Calculated properties

Al(N(CH3)2) adsorbed on Al/Ru-terminated RuAl(110) | rev-vdW-DF2 | net Bader charge on the adsorbate 1.01 e | work function change on adsorption (one adsorbate per 1.01 nm²) -0.33 eV | highest harmonic wavenumber of the adsorbate 2978 cm-1
wurtzite gallium(III) nitride, Cr at the Ga position, neutral, 3 unpaired electrons, 1e20 defects/cm³ | HSE06 (partly with r2SCAN force constants) + T-matrix and Boltzmann transport (remark: the same calculation in r2SCAN missed its lab check; leaves out scattering by the defect's spin or reorientation; from a small supercell, whose images affect the defect strongly; the force constants are rough) | mean phonon-defect scattering rate from the force-constant change alone (1 THz) 0.30 ns⁻¹ | mean phonon-defect scattering rate from the force-constant change alone (1.5 THz) 1.7 ns⁻¹ | mean phonon-defect scattering rate from the force-constant change alone (2 THz) 6.5 ns⁻¹ | mean phonon-defect scattering rate from the force-constant change alone (3 THz) 47 ns⁻¹ | mean phonon-defect scattering rate from the force-constant change alone (4 THz) 54 ns⁻¹ | mean phonon-defect scattering rate from the force-constant change alone (6 THz) 18 ns⁻¹